Calculated properties

Sc2BeSi3 [P6/mmm], spin-orbit: if heavy; anisotropic Eliashberg theory in r2SCAN; superconducting temperature by anisotropic Eliashberg theory in r2SCAN, with any correction for spin-orbit coupling: 0.0 K